First-principles data

| compound | symmetry | system | functional | remark | result |
|---|---|---|---|---|---|
| ZnCd4S4Se | P1 | -1.5% uniaxial strain along [010], other dimensions held | r²SCAN | - | E$_{strain}$ 1.977 meV atom⁻¹; uniaxial stress (+ tensile, − compressive) -1.428 GPa |
| Ru$_{8}$Si | I4/mmm, no. 139 | +1.2% uniaxial strain parallel to [110] | PET-OMat-S (machine-learned potential) | - | E$_{strain}$ 1.548 meV atom⁻¹; uniaxial stress (+ tensile, − compressive) 3.052 GPa |
| Hf4C2AsSe | P-6m2 | -2.25% biaxial strain in the (0001) plane, other dimensions held | SevenNet-0 (machine-learned potential) | - | E$_{strain}$ 18.22 meV atom⁻¹; mean in-plane stress (negative in compression) -8.661 GPa |
| Sc$_{4}$PSeS$_{2}$ | P2/m, no. 10 | (100) plane strained biaxially by +2% | PET-OMat-S (machine-learned potential) | - | E$_{strain}$ 6.500 meV atom⁻¹; mean in-plane stress (negative in compression) 2.718 GPa |
| In$_{4}$GaSb$_{2}$As$_{3}$ | Cm, no. 8 | (100) plane strained biaxially by -1% | MACE-MPA-0 (machine-learned potential) | - | E$_{strain}$ 1.672 meV atom⁻¹; mean in-plane stress (negative in compression) -0.869 GPa |
| SnSeO | P3$_{1}$, no. 144 | (0001) plane strained biaxially by -1% | MACE-MPA-0+D3(BJ) (machine-learned potential) | - | E$_{strain}$ 0.550 meV atom⁻¹; mean in-plane stress (negative in compression) -0.368 GPa |
| Ta$_{5}$Mn$_{4}$Ir | P4/mmm, no. 123 | +1.2% uniaxial strain parallel to [110] | r²SCAN | - | E$_{strain}$ 1.288 meV atom⁻¹; uniaxial stress (+ tensile, − compressive) 2.609 GPa |
| YbLa$_{2}$O$_{4}$I | P4/mmm, no. 123 | (001) plane strained biaxially by +1% | PET-OMat-S (machine-learned potential) | - | E$_{strain}$ 2.231 meV atom⁻¹; mean in-plane stress (negative in compression) 1.796 GPa |
| V$_{2}$Pt$_{3}$Zn | P4/mmm, no. 123 | (110) plane strained biaxially by -0.8% | PET-OMat-S (machine-learned potential) | - | E$_{strain}$ 1.614 meV atom⁻¹; mean in-plane stress (negative in compression) -2.292 GPa |
| InB$_{5}$P$_{3}$As$_{3}$ | Cm, no. 8 | shear strain of +4.5% between the [100] and [010] directions | SevenNet-0 (machine-learned potential) | - | E$_{strain}$ 3.626 meV atom⁻¹; tangential stress 1.760 GPa |
| Pt5Cu7 | Cm | -3% biaxial strain in the (001) plane | MEAM (force field) | - | E$_{strain}$ 12.55 meV atom⁻¹; mean in-plane stress (negative in compression) -5.426 GPa |
| Mg$_{2}$PN$_{3}$ | Cmc2$_{1}$, no. 36 | (100) plane strained biaxially by +2.4% | HSE | doubtful: two programs disagree under PBEsol | E$_{strain}$ 11.51 meV atom⁻¹ |
| Ti4W5 | I4/mmm | +3.6% uniaxial strain along [100] | EAM (force field) | - | E$_{strain}$ 6.864 meV atom⁻¹; uniaxial stress (+ tensile, − compressive) 3.360 GPa |
| RbKCu$_{4}$Cl$_{4}$I$_{2}$ | Pm, no. 6 | +4.5% biaxial strain parallel to (100), zero out-of-plane strain | r²SCAN | - | E$_{strain}$ 8.755 meV atom⁻¹; mean in-plane stress (negative in compression) 1.166 GPa |
| Sn2Ge13Si | P3m1 | +5.4% shear strain between [0001] and [11-20] | GGA-PBEsol | - | E$_{strain}$ 7.589 meV atom⁻¹; tangential stress 1.784 GPa |
| YCoGa$_{5}$ | P4/mmm, no. 123 | +2.25% biaxial strain parallel to (001), zero out-of-plane strain | MACE-MPA-0 (machine-learned potential) | - | E$_{strain}$ 10.50 meV atom⁻¹; mean in-plane stress (negative in compression) 4.026 GPa |